Computed values

According to RPBE ΔSCF on r²SCAN+rVV10 geometries, a surface Ru atom (bonded to 6 Al and 4 Ru, and to S of the adsorbate; 0.1 Å above the adsorbate-free surface's top heavy atom; one of 2 alike) beside intact adsorbed SO2 on RuAl(110) (clean surface) (θ = 1.00 nm⁻²) (remark: its lab check passed, but had no case like this) has a core-level Ru 3d5/2 binding-energy shift (relative to the substrate's own line) of 0.17 eV.